Calculated properties

Q: What does MACE-MPA-0 (machine-learned potential) give for a neutral N vacancy (site 1 of 2) in Nb4CN2 (space group I-4m2) (35-atom cell, from the pure elements)?
A: The formation enthalpy is 1.96 eV.

Task: estimate the PBEsol result for a neutral iron-site vacancy (V_Fe) (site 3 of 3) in Ba3TiFe2O9 (space group P-3m1) (30-atom cell, from the pure elements).
Answer: formation enthalpy 4.18 eV

Task: estimate the LDA result for a neutral nitrogen-site vacancy (V_N) in Ga4P3N (space group Amm2) (32-atom cell, from the pure elements).
Answer: formation enthalpy 2.28 eV

Task: estimate the SevenNet-0 (machine-learned potential) result for a neutral tantalum antisite on the niobium site (Ta_Nb) in TaNbO5 (space group Pmm2) (28-atom cell, from the pure elements).
Answer: formation enthalpy -1.09 eV

Task: estimate the r2SCAN+D3(BJ) result for a neutral silicon antisite on the carbon site (Si_C) in Ge2SiC (space group P-4m2) (32-atom cell, from the pure elements) (remark: doubtful: it includes the strain energy of another functional's geometry).
Answer: formation enthalpy -1.69 eV

Q: What does PET-OMat-S (machine-learned potential) give for a neutral lithium-site vacancy (V_Li) in NaCl-type lithium bromide (54-atom cell, Br-rich)?
A: The formation enthalpy is -1.16 eV.

Q: What does PBE+D3(BJ) give for a neutral Ti vacancy in TiPtSe4 (space group P-3m1) (24-atom cell, from the pure elements)?
A: The formation enthalpy is 5.11 eV.

Q: What does PBE+D3(BJ) give for a neutral indium-site vacancy (V_In) (site 2 of 4) in In4Se3S (space group P3m1) (32-atom cell, from the pure elements)?
A: The formation enthalpy is 2.45 eV.

Q: What does vdW-DF-C09 give for a neutral arsenic-site vacancy (V_As) (next to 1 Al and 3 Ga) in GaAl4P3As2 (space group Cm) (30-atom cell, from the pure elements) (remark: doubtful: it includes the strain energy of another functional's geometry)?
A: The formation enthalpy is 2.98 eV.

Task: estimate the SCAN result for a neutral Ge-on-Si antisite in SnGeSi2O8 (space group Cmmm) (24-atom cell, from the pure elements) (remark: doubtful: it includes the strain energy of another functional's geometry).
Answer: formation enthalpy 2.58 eV

Q: What does LAK give for the neutral lithium self-interstitial (Li_i) in LiPtF6 (space group R-3) (32-atom cell, from the pure elements) (remark: doubtful: it includes the strain energy of another functional's geometry)?
A: The formation enthalpy is -6.09 eV.

Q: What does MACE-MPA-0 (machine-learned potential) give for a neutral tin-site vacancy (V_Sn) in SnSi3 (space group C2) (32-atom cell, Si-rich)?
A: The formation enthalpy is 2.11 eV.